DFT results

* Cs2Ge2Se5 (I-42m): r²SCAN+rVV10 minimum energy separation to the next conduction band for states near the CBM 0.22 eV, lightest principal electron mass 0.83 m₀, heaviest principal electron mass 1.17 m₀, splitting between the spin-up and spin-down conduction band minima 0.00 eV, energy separation to the next conduction band at the CBM 0.34 eV, smallest separation ΔE_min to the next band for near-edge hole states 0.17 eV
* monoclinic Ga2S3: r²SCAN+rVV10 minimum energy separation to the next conduction band for states near the CBM 0.38 eV, lightest principal electron mass 0.23 m₀, heaviest principal electron mass 0.34 m₀, splitting between the spin-up and spin-down conduction band minima 0.00 eV, energy separation to the next conduction band at the CBM 0.45 eV, smallest separation ΔE_min to the next band for near-edge hole states 0.50 eV